Simulation summary

Compound & Symmetry & Method & Result \\
\hline
tetragonal rubidium iridium boride RbIr$_2$B$_2$ & I4/mmm & r²SCAN & width of the transparency window above the lowest plasmon 0.01 eV; hyperbolic window width ΔE 0.70 eV; chroma √(a*² + b*²) 11; color coordinate L* 61; CIELAB red–green component -4; colour coordinate b* 10 \\
tetragonal Bi$_2$CaMg$_2$O$_{12}$Si$_3$ & I4$_1$/acd & HSE & computed E$_g$ (direct) 4.42 eV; mass density 5.66 g/cm³; E$_{hull}$ (compound itself excluded from the hull) 37 meV/atom \\